Calculated properties

hexagonal-diamond Ge (uniaxially strained by -3% along [1-100]) was studied in r2SCAN, where its ΔE vs. the undeformed cell equals 10.31 meV/atom and its axial stress under uniaxial loading (tensile positive) equals -4.495 GPa.
Ga<sub>5</sub>Ti<sub>3</sub> [Pmmm] was studied in r2SCAN (remark: without LO-TO splitting), where its ω<sub>max</sub>(Γ) equals 310 1/cm.
Ag<sub>3</sub>AsO<sub>4</sub> [P-43n] (under biaxial strain of +1% in the (001) plane) was studied in PET-OMAD-S (machine-learned potential), where its wavenumber of the lowest-lying optical phonon at the Brillouin zone centre (negative if imaginary) equals -35.52 1/cm.
As<sub>2</sub>BaCuNb [I-4m2] was studied in rSCAN (remark: doubtful: it includes the strain energy of another functional's geometry), where its formation energy per atom equals -0.7 eV/atom.
Within r2SCAN+rVV10, ordered Sc<sub>0.25</sub>Ga<sub>0.25</sub>Al<sub>0.5</sub>N [P-42m] is found to have a directional harmonic mean hole mass ⟨1/m<sub>h</sub>*⟩⁻¹ of 2.276 mₑ.
ClN<sub>2</sub>Sr<sub>2</sub> [C2/c] was studied in PBEsol, where its wavenumber of the lowest-lying optical phonon at the Brillouin zone centre (negative if imaginary) equals 78.04 1/cm.
ordered Mg<sub>0.8</sub>Zn<sub>0.2</sub>S<sub>0.2</sub>Se<sub>0.8</sub> [R3m] was studied in SCAN+rVV10, where its m<sub>e</sub>* equals 0.20 mₑ.
ordered Si<sub>0.25</sub>Ge<sub>0.75</sub>Cl<sub>2</sub> [Pm] was studied in rVV10, where its formation energy per atom equals -0.9 eV/atom.
MgCd3Zn2Se6 [P3m1] was studied in PBEsol, where its elastic tensor component C<sub>13</sub> equals 38.15 GPa, its elastic tensor component C<sub>33</sub> equals 95.98 GPa, its elastic tensor component C<sub>44</sub> equals 14.30 GPa, its ν<sub>VRH</sub> equals 0.356, its longitudinal sound velocity v<sub>l</sub> (polycrystalline) equals 3.853 km s⁻¹ and its S-wave velocity of the polycrystalline material equals 1.824 km s⁻¹.
Ba<sub>2</sub>Br<sub>2</sub>MgS<sub>2</sub> [I4/mmm] was studied in PBEsol, where its wavenumber of the lowest-lying optical phonon at the Brillouin zone centre (negative if imaginary) equals 47.37 1/cm, its average high-frequency dielectric constant equals 4.454, its static refractive index n(0) averaged over directions equals 2.110 and its optical anisotropy Δn (n<sub>e</sub> − n<sub>o</sub>) equals -0.025.
Ba<sub>2</sub>Ge<sub>3</sub>Mn<sub>4</sub>Pb [Amm2] was studied in LDA, where its electronic DOS in a window of about ±0.2 eV centered on the Fermi energy equals 0.520 states/eV per atom, its spin polarization near the Fermi level equals -20.80 % and its largest local spin magnetic moment μ<sub>spin</sub> equals 2.047 Bohr magnetons.
Within MACE-MPA-0 (machine-learned potential), AgCo<sub>2</sub>Ti<sub>3</sub> [P4/mmm] is found to have a Γ-point frequency of the computational cell's topmost phonon branch of 316.4 1/cm.
Cl<sub>6</sub>Cs<sub>2</sub>Zr [P-3m1] (uniaxially strained by +0.5% along [1-100]) was studied in PBEsol, where its ΔE vs. the undeformed cell equals 0.056 meV/atom and its axial stress under uniaxial loading (tensile positive) equals 0.118 GPa.
GeO<sub>6</sub>Sc<sub>2</sub>Zn [R3] was studied in rigid-ion Morse (force field), where its wavenumber of the lowest-lying optical phonon at the Brillouin zone centre (negative if imaginary) equals 141.5 1/cm.
Cu<sub>2</sub>Se<sub>3</sub>SnTeZn [Cm] was studied in r2SCAN, where its electronic DOS in a window of about ±0.2 eV centered on the Fermi energy equals 0.041 states/eV per atom.
AlAs<sub>2</sub>GaInSb [Cm] was studied in MACE-MPA-0 (machine-learned potential), where its K<sub>0</sub> equals 51 GPa.
Within LDA, HP-Bi2O3 [P31c] (-0.8% biaxial strain in the (10-10) plane) is found to have a computed smallest valence-to-conduction band gap at the same k-point of 1.343 eV. As measured, unstrained Bi2O3 (β, tetragonal, P-421c) has a band gap of 2.58 eV.
Within PBEsol, Fe<sub>5</sub>W<sub>3</sub> [P4/mmm] is found to have a formation energy per atom of 0.1 eV/atom.
Cs<sub>3</sub>FO<sub>4</sub>Te [P-43m] (+3% biaxial strain in (111), no Poisson relaxation) was studied in PBEsol, where its wavenumber of the lowest-lying optical phonon at the Brillouin zone centre (negative if imaginary) equals 40.22 1/cm, its average high-frequency dielectric constant equals 2.537, its static refractive index n(0) averaged over directions equals 1.593 and its optical anisotropy Δn (n<sub>e</sub> − n<sub>o</sub>) equals 0.001.
AsBiCaO<sub>6</sub> [P312] (under biaxial strain of -1% in the (11-20) plane) was studied in MACE-MPA-0+D3(BJ) (machine-learned potential), where its ΔE vs. the undeformed cell equals 1.420 meV/atom and its mean in-plane normal stress in the tension-positive convention equals -1.744 GPa.
Within optB88-vdW, CaLu<sub>2</sub>Ru [P4/mmm] is found to have a formation energy per atom of -0.3 eV/atom.
Within r2SCAN, CsPSSe2 [Immm] (-1.6% uniaxial strain along [100]) (remark: without LO-TO splitting) is found to have an ω<sub>max</sub>(Γ) of 519 1/cm.
Within DD-RSH-CAM, Sn2PtSe6 [P-31m] (+0.75% biaxial strain in the (0001) plane) is found to have a computed electronic band gap of 1.4 eV.
Within HSE12, C<sub>3</sub>Mo<sub>2</sub>W [Cm] is found to have an atomic volume of 10 Å^3/atom.